First-principles data

We ran r2SCAN shifted to the HSE06 gap on Ca2MnTcN4 [Pmmn] and found that its refractive index for 589 nm light polarised parallel to the a-axis is 2.68, its refractive index nb at 589 nm is 3.76 and its refractive index nc at 589 nm is 3.32. When LaMn2P2 [No. 139] is calculated with r²SCAN, the magnitude of the Mn quadrupole coupling constant is 17.7 MHz, the highest nuclear quadrupole resonance frequency of manganese is 5.30 MHz, the principal EFG component Vzz at the P site is -0.30 ×10²¹ V/m² and the asymmetry parameter η of the P EFG tensor is 0.00. We ran r²SCAN on HfZrRh2Sb2 [No. 160] and found that its B/G ratio is 2.17, its longitudinal sound velocity is 5.04 km/s, its shear wave velocity is 2.69 km/s, its mean sound velocity vm is 3.01 km/s, its ΘD is 326 K and its theoretical minimum κL is 0.77 W m⁻¹ K⁻¹. We ran r²SCAN on Y5Ru4Rh [No. 123] and found that its bare plasma frequency ωpl is 5.68 eV, its rms band velocity at the Fermi level is 6.87 ×10⁵ m/s, its electrical resistivity times electron MFP is 11.0 ×10⁻¹⁶ Ω m², its smallest principal plasma frequency is 5.11 eV, its largest principal plasma frequency is 5.95 eV and its product of bulk resistivity and mean free path (ρ0λ) along the optimal axis is 9.75 ×10⁻¹⁶ Ω m². We ran r²SCAN on La3WC3 [No. 63] and found that its mean atoms-in-molecules (AIM) charge on La is 1.55 e, its mean atoms-in-molecules (AIM) charge on W is 0.77 e and its mean atoms-in-molecules (AIM) charge on C is -1.81 e. We ran r2SCAN+U on Ba2MgFe2B2P4O18 [No. 1] and found that its elastic stiffness constant C45 is -3.4 GPa, its elastic stiffness constant C46 is -10.1 GPa and its elastic stiffness constant C56 is -4.4 GPa. When Hf2NbVGe2 [No. 71] is calculated with r²SCAN, the partial DOS of Hf 5d states at EF per eV and Hf atom is 0.44, the partial DOS of Nb 4d states at EF per eV and Nb atom is 0.48, the partial DOS of V 3d states at EF per eV and V atom is 0.92, the partial DOS of Ge 4s states at EF per eV and Ge atom is 0.003 and the partial DOS of Ge 4p states at EF per eV and Ge atom is 0.077. We ran r2SCAN+rVV10 on NiTeS [No. 156] and found that its principal EFG component Vzz at the S site is 3.29 ×10²¹ V/m², its asymmetry parameter η of the S EFG tensor is 0.00, its magnitude of the S quadrupole coupling constant is 5.53 MHz and its highest nuclear quadrupole resonance frequency of sulfur is 2.76 MHz. When BaFe2(P2O7)F2 [No. 59] is calculated with r2SCAN+U, the principal EFG component Vzz at the Ba site is 5.90 ×10²¹ V/m², the asymmetry parameter η of the Ba EFG tensor is 0.28, the magnitude of the Ba quadrupole coupling constant is 33.7 MHz, the highest nuclear quadrupole resonance frequency of barium is 17.1 MHz, the principal EFG component Vzz at the Fe site is 13.6 ×10²¹ V/m² and the asymmetry parameter η of the Fe EFG tensor is 0.66. We ran r2SCAN+U+rVV10 on NH4FePO4·H2O [No. 7] and found that its me* is 0.78 m_e. When Lu2GeO5 [No. 62] is calculated with r²SCAN, the mean atoms-in-molecules (AIM) charge on Lu is 2.24 e, the mean atoms-in-molecules (AIM) charge on Ge is 2.50 e and the mean atoms-in-molecules (AIM) charge on O is -1.39 e. We ran r²SCAN on Y2MgIn [No. 123] and found that its spectral width of the indefinite-permittivity range is 0.00 eV and its mean imaginary part of the interband dielectric function from 800 to 2500 nm is 19. We ran r²SCAN on La3Ir7Pd2 [No. 166] and found that its formation energy is -0.63 eV/atom. When Y2Sc3Ir2 [No. 12] is calculated with r²SCAN, the mean atoms-in-molecules (AIM) charge on Y is 1.36 e, the mean atoms-in-molecules (AIM) charge on Sc is 1.09 e and the mean atoms-in-molecules (AIM) charge on Ir is -3.00 e. We ran r2SCAN+rVV10 on C17H16ClNO [P21] and found that its atomic volume is 9.6 A^3/atom. When YRuIrGe2 [I-4m2] is calculated with r²SCAN, the mean atoms-in-molecules (AIM) charge on Y is 1.80 e, the mean atoms-in-molecules (AIM) charge on Ru is -0.57 e, the mean atoms-in-molecules (AIM) charge on Ir is -1.13 e and the mean atoms-in-molecules (AIM) charge on Ge is -0.05 e.